DFT results

Compound; Space group; System; Theory; Mean distance from P to 4 Ga neighbours (for the defect's P) [Å]
wurtzite GaN; P63mc; P on N's site next to a vacancy of N, charge +1, C1 symmetry; RPBE at r2SCAN's lattice; 2.216